At the PBEsol on HSE06 geometries level, a W interstitial defect (W_i) in AsGa (charge +3, spin 3/2, about Td symmetry, nucleus: As with 4 Ga at 2.37 to 2.47 Å, 5.06 Å from the atom with the most spin, mean of 4 alike) shows a quadrupole coupling eQVzz/h of ⁷⁵As of 73.7 MHz and a net spin on the atom (in its Voronoi cell) of 0.022 electrons. At the r2SCAN on HSE06 geometries level, the As–Ca complex (AsN–CaGa) in GaN (charge 0, spin 1/2, about C3v symmetry, nucleus: As with 3 Ga at 2.28 Å and 1 Ca at 2.63 Å, part of the defect and with the most spin) shows a quadrupole coupling eQVzz/h of ⁷⁵As of 209 MHz and a net spin on the atom (in its Voronoi cell) of 0.563 electrons. At the HSE level, the As–vacancy complex (AsGe–VGe) in rutile GeO2 [P42/mnm] (charge -2, spin 1/2, about C1 symmetry, nucleus: As with 6 O at 1.71 to 1.93 Å, part of the defect, 4.41 Å from the atom with the most spin) shows a quadrupole coupling eQVzz/h of ⁷⁵As of 78.2 MHz, a field-gradient asymmetry η of 0.85 and a net spin on the atom (in its Voronoi cell) of 0.000 electrons. At the PBEsol on HSE06 geometries level, the As–C complex (As_C–C_i) in cubic diamond (C) (charge 0, spin 1/2, about Cs symmetry, nucleus: As with 5 C at 1.79 to 2.01 Å, part of the defect, 2.41 Å from the atom with the most spin) (remark: its atoms moved far from the named sites) shows a quadrupole coupling eQVzz/h of ⁷⁵As of -32.2 MHz and a net spin on the atom (in its Voronoi cell) of 0.003 electrons.